Calculated properties

(2×2)-O_fcc/Ir(111) at θ_O = 0.25, surface Ir atom (bonded to H and 9 Ir, and to C of the adsorbate; 1.1 Å below the adsorbate-free surface's top heavy atom) beside reacted Ta(NMe2)5 (split into C10H28N5Ta (on Ir and O) and 2 × H (on Ir)), areal coverage of 0.98 per square nanometer by r2SCAN+rVV10 (remark: other products may be lower) → bond distance R(Ir–H) 1.77 angstrom, shortest Ir–Ir bond length 2.66 angstrom, length of the longest iridium–iridium bond 2.93 angstrom, Ir–C bond length to the adsorbate 2.06 angstrom